First-principles data

When SiGe:V (F-43m, N_V = 7.3×10²⁰ cm⁻³, 3.12% of Si sites) (ordered alloy, periodic array of neutral dopants, at the undoped r2SCAN lattice, no spin-orbit coupling) is calculated with TASK on r2SCAN geometries (remark: not checked against measurements), the V d-band center (majority spin, in the conduction band) relative to the valence band maximum is 1.34 eV, the bottom of the majority-spin vanadium d band within the conduction band above the valence-band edge is 1.06 eV, the top of the V d level in the majority-spin channel of the conduction band above the valence band maximum is 1.73 eV, the fractional occupation of the majority-spin V d level in the CB is 0.0 % and the share on V of the majority-spin V d level in the conduction band is 54 %.